Computed values

Crystal  Space group  Case  Method  Remark  Result
monoclinic HfO2  P21/c  Se on O's site, on the O site with 3 Hf neighbours at a mean 2.08 Å, net spin 0 μB at charge 0 and 1 μB at charge -1  HISS  such values missed their lab check  vertical photoionisation energy for electron release from charge state -1 1.32 eV
alpha-quartz SiO2  P3221  vacancy of Si, net spin 0 μB at charge 0 and 1 μB at charge -1, in a metastable form at charge -1  HISS  a lower electronic state was found; one charge is never the lowest (negative U); such values missed their lab check  vertical photoionisation energy for electron release from charge state -1 8.15 eV; vertical emission energy for recombination of a valence band hole with the defect in charge state -1 0.83 eV
α-aluminum(III) oxide  R-3c, #167  hydrogen interstitial (H_i), net magnetization 0 μB (q = +1), 1 μB (q = 0)  HISS  one charge is never the lowest (negative U); such values missed their lab check  vertical photoionisation energy for electron release from charge state 0 7.29 eV; vertical emission energy for recombination of a valence band hole with the defect in charge state 0 2.16 eV
diamond cubic elemental silicon  Fd-3m, #227  nitrogen–vacancy pair (V_Si–N_Si), net magnetization 1 μB (q = 0), 0 μB (q = -1)  HISS  the spin is unsure; such values missed their lab check  vertical photoionisation energy for electron release from charge state -1 0.67 eV; vertical emission energy for recombination of a valence band hole with the defect in charge state -1 0.75 eV; optical ionization energy (vertical) for hole detrapping from charge 0 1.39 eV
4H-carborundum  -  sulfur replacing silicon (S_Si), k configuration on the Si sublattice, M(q = -1) = 1 μ_B, M(q = -2) = 0 μ_B  HISS  such values missed their lab check  vertical photoionisation energy for electron release from charge state -2 0.75 eV; vertical emission energy for recombination of a valence band hole with the defect in charge state -2 2.93 eV
monoclinic ZrO2  P21/c  S on O's site, on the O site with 3 Zr neighbours at a mean 2.09 Å, net spin 0 μB at charge +6 and 1 μB at charge +5, in a metastable form at charge +6  HISS  it has rearranged away from the named sites; one charge is never the lowest (negative U); an unsure charge correction; the host also self-traps holes; such values missed their lab check  optical ionization energy (vertical) for hole detrapping from charge +6 5.17 eV
ordered Hf0.5Zr0.5O2  Pc, #7  gallium replacing hafnium (Ga_Hf), spin magnetic moments of 2 and 1 μB in charge states +1 and 0, respectively, metastable in charge state 0  DFT (r2SCAN)  the same atoms are lower as another defect; one charge would lose its carrier to a band; the host also self-traps holes; such energies were too low in their lab check  optical ionization energy (vertical) for hole detrapping from charge +1 0.81 eV
wurtzite gallium mononitride  -  fluorine replacing nitrogen (F_N), net magnetization 1 μB (q = +1), 0 μB (q = 0)  hybrid DFT (HSE06)  one charge is never the lowest (negative U); such energies were too low in their lab check  vertical photoionisation energy for electron release from charge state 0 1.98 eV; vertical emission energy for recombination of a valence band hole with the defect in charge state 0 1.24 eV
indium gallium zinc oxide (InGaZnO4)  P2/m, #10  vacancy-hafnium pair (V_O–Hf_In), cation-ordered model, In site with 6 nearest-neighbour O averaging 2.19 Å, O site with 1 Ga and 3 In nearest neighbours averaging 2.15 Å, net spin moment 0 μB for charge +3 and 1 μB for charge +2  DFT (r2SCAN)  one charge is never the lowest (negative U); the pair isn't bound at some charges; such energies were too low in their lab check  vertical photoionisation energy for electron release from charge state +2 1.04 eV; vertical emission energy for recombination of a valence band hole with the defect in charge state +2 0.76 eV
β-trisilicon tetranitride  -  niobium replacing silicon (Nb_Si), net magnetization 1 μB (q = -2), 0 μB (q = -3)  hybrid DFT (HSE06)  one charge is never the lowest (negative U); such energies were too low in their lab check  vertical photoionisation energy for electron release from charge state -3 1.99 eV; vertical emission energy for recombination of a valence band hole with the defect in charge state -3 3.77 eV
β-gallium sesquioxide  -  nitrogen replacing oxygen (N_O), O site, CN = 3 (Ga), d_avg = 1.87 Å, M = 1 μB (q = 0), 0 μB (q = -1), metastable at q = -1  DFT (r2SCAN)  such energies were too low in their lab check  vertical photoionisation energy for electron release from charge state -1 1.87 eV